Simulation summary

formula & symmetry & system & method & remark & result & experimental value \\
\hline
zincblende cadmium sulfide & - & +3% uniaxial strain along [110], other dimensions held & mTASK & - & hole mass (harmonic mean over directions) 0.486 m_e & unstrained CdS (P63mc): hole mass = 0.8 m_e (density-of-states) \\
orthorhombic C₄H₆I₂N₂Zn & No. 63 & - & GLLB-SC & doubtful & hole mass (harmonic mean over directions) 1.220 m_e & - \\
trigonal AlGa₇Se₆Te₂ & No. 156 & +1% uniaxial strain along [1-100] & rev-vdW-DF2 & - & hole mass (harmonic mean over directions) 0.165 m_e; energy relative to the unstrained cell 0.524 meV/atom; uniaxial stress, positive in tension 0.758 GPa & - \\
spinel CdIn2O4 & Fd-3m & at 4 GPa & DFT (LDA) & doubtful & hole mass (harmonic mean over directions) 1.584 m_e & - \\
BaAl2Hf2O8 & P-3 & on the lattice of BaAl2Ti2O8 & DFT (PBEsol) & - & hole mass (harmonic mean over directions) 3.920 m_e; shear modulus (Hill average) 16.31 GPa; Young's modulus (Hill average) 46.59 GPa; elastic constant C11 138.5 GPa; elastic constant C12 98.37 GPa & - \\
monoclinic Br₅C₇N & No. 7 & - & r²SCAN+rVV10 & doubtful & hole mass (harmonic mean over directions) 1.882 m_e & - \\
KBiZr2O6 & R3 & - & LDA+U & doubtful & hole mass (harmonic mean over directions) 2.268 m_e & - \\
TeI4 & I41/amd & +2.25% uniaxial strain along [001], other dimensions held & DFT (LDA) & doubtful & hole mass (harmonic mean over directions) 1.418 m_e & - \\
monoclinic C₆H₆N₂O₄S & No. 9 & - & rVV10 & doubtful & hole mass (harmonic mean over directions) 3.089 m_e & - \\
orthorhombic pentafluorophenylsilver & No. 63 & +3.38% shear strain between [001] and [100] & r²SCAN+D3(BJ) & - & hole mass (harmonic mean over directions) 0.962 m_e; energy relative to the unstrained cell 0.182 meV/atom; shear stress 0.130 GPa & - \\
orthorhombic carbon diselenide & No. 60 & - & DFT (LDA) & - & hole mass (harmonic mean over directions) 1.021 m_e & - \\
tetragonal Cd₂MgS₄Zn & No. 111 & - & DFT (r2SCAN) & - & hole mass (harmonic mean over directions) 0.469 m_e; shear modulus (Hill average) 21.54 GPa; Young's modulus (Hill average) 58.17 GPa; elastic constant C11 81.66 GPa; elastic constant C12 56.28 GPa & - \\